* AlH(iPr-amd) adsorbed on Al/Cu-terminated θ-CuAl2(101), iPr-amd: N,N'-diisopropylacetamidinate: rev-vdW-DF2 longest carbon-nitrogen bond length in the adsorbate 1.46 Å, Al–H bond distance in the adsorbate 1.71 Å
* amorphous In-Ga-Zn-O (In:Ga:Zn = 4:2:3), In atom (neighbours O at 2.13, 2.17, 2.17, 2.18 and 2.26 Å; H at 2.13 Å; nearest metal In at 2.92 Å; 2.03 Å from the defect) at an O vacancy holding one H (charge 0; as H on metal; the missing O was bonded to 3 In; nearest metals In at 2.0 Å, In at 2.0 Å, In at 2.3 Å, Zn at 2.8 Å and Zn at 3.0 Å): LAK on r2SCAN geometries (remark: not checked against measurements; a learned potential made the glass; it may ionize in a larger cell; the isotropic part lacks core polarization; this form is never the stable one in HSE06) isotropic ¹¹⁵In HFCC 97.0 MHz, principal ¹¹⁵In hyperfine coupling constant of least magnitude 83.0 MHz, intermediate-magnitude principal value of the ¹¹⁵In hyperfine tensor 87.0 MHz, strongest principal hyperfine coupling to the indium-115 nucleus 120 MHz
* O interstitial defect near the HfO2–GaN(0001) interface, 0.3 Å into the GaN from interface 1, the Ga face, (0001), of GaN against HfO2, bonded to 1 Ga + 1 N at charge 0, bonded to 1 Ga + 2 Hf at charge -2, Fermi level at the VBM of GaN, against O2 molecules: DFT (r2SCAN) (remark: one site in one model; not checked against measurements) defect formation energy in charge state 0 0.42 eV
* a single Cr adatom at an A step (with a square microfacet) of Ni(111): transition-state theory on r2SCAN+rVV10 with RPBE's prefactor (remark: this method missed its lab check on barriers; only a scale, as the barrier is under 3 kT) per-path rate constant for adatom hopping on the terrace at 25 °C 2.2e+11 s⁻¹, per-path rate constant for adatom hopping on the terrace at 100 °C 3.3e+11 s⁻¹, per-path rate constant for adatom hopping on the terrace at 250 °C 5.1e+11 s⁻¹, per-path rate constant for adatom hopping on the terrace at 400 °C 6.5e+11 s⁻¹
* SiO2(101) (α-cristobalite, 4.9 single silanols/nm²), reaction O-GeMe3* + H → O-GeMe2* + CH4 (ligand's removal by a hydrogen atom; following O-H* + GeMe4 → O-GeMe3* + CH4; the grafted Ge is bonded to one O of the surface), A_cell = 1.63 nm²: HSE06-D3(BJ)//r2SCAN+rVV10 (remark: not checked against measurements) reactant adsorption energy (negative if bound) 0.00 eV, overall reaction energy ΔE (isolated reactants → isolated products) -1.08 eV, ΔE (separated reactants → adsorbed products, before desorption) -1.27 eV, ΔE for desorption of the volatile product 0.19 eV
* cubic copper (Fm-3m, No. 225), Rh-N pair (Rh on Cu's site and interstitial N), supercell size: 108 sites: RPBE on rescaled r2SCAN geometries (remark: not checked against measurements; only an order of magnitude, with no vibrational entropy) log₁₀ K_eq for the pairing reaction X + Y ⇌ XY at 100 °C (dilute limit, concentrations normalized per host atom) 2.9, log₁₀ K_eq for the pairing reaction X + Y ⇌ XY at 400 °C (dilute limit, concentrations normalized per host atom) 2.1
* amorphous In-Ga-Zn-O (In:Ga:Zn = 2:1:3), O atom (bonded to 1 In, 1 Ga and 2 Zn; 2.85 Å from the defect) at an O vacancy holding one H (charge +1; as H on metal; the missing O was bonded to 2 In and 1 Ga; nearest metals In at 2.1 Å, In at 2.3 Å, Ga at 2.7 Å, Zn at 3.0 Å and Ga at 3.2 Å): LAK on r2SCAN geometries (remark: such values missed their lab check; a learned potential made the glass; includes a lasting rearrangement of the glass; the sign means little, as η is near 1) C_Q(¹⁷O) 2.01 MHz
* oxidative attack of H2O2 together with HF on the Si–Si bond of the silicon model cluster Si(SiH3)3-SiH3 in water, +3 explicit H2O, [preassociated etchant] = 1 M, stepwise oxidation: LC-ωPBE-D3(BJ)/SMD//B3LYP-D4 (remark: this method missed its lab check; the change with temperature is unreliable) log₁₀(k_TST/s⁻¹) per bond (80 °C, [preassociated etchant] = 1 M) -10.5
* wurtzite zinc oxide (P63mc, No. 186), Os_Zn center, charge +3, spin 1/2, about Cs symmetry, nucleus: Zn with 4 O at 1.95 to 2.08 Å, 3.43 Å from the atom with the most spin: PBEsol on HSE06 geometries (remark: the isotropic part lacks core polarization) a_iso(⁶⁷Zn) 11.6 MHz, Zn-67 anisotropic HFCC A_dip (A∥ = A_iso + 2A_dip) 1.16 MHz
* initially bare W(110), then modified (added F: 1.2 per nm²), recoil ejection of WF from the surface, kick along the outward normal to the group WF as a whole with ligands that it shared with its neighbours, which has 10 W-W and 1 F-W bonds to the surface and whose W lies 1.62 Å below the highest atom, 0.85 nm² cell at 0 K, one trajectory after a recoil of 11.43 eV: r2SCAN molecular dynamics restoring force on WF at 173.58 fs 1.19 eV/Å, restoring force on WF at 229.16 fs 0.58 eV/Å
* zinc-blende ZnSe (F-43m, No. 216), Li_Zn–v_Se pair, charge -1, C3v symmetry, local vibrational mode: the only one, 2-fold degenerate: DFT (r2SCAN) (remark: the structure may be metastable in r2SCAN) fraction of the mode's kinetic energy localized on the defect's Li atom 0.94
* initially bare GaAs(110), after adsorbing 11.8 Br per nm², reaction HBr(g) → Br(surface) + 1/2 H2(g), 1.35 nm² cell: HSE06//r2SCAN+rVV10 (remark: r2SCAN+rVV10 missed its lab check on metals; a rebuilt layer, which a real surface needn't reach) mean reaction energy between zero coverage and this coverage -0.61 eV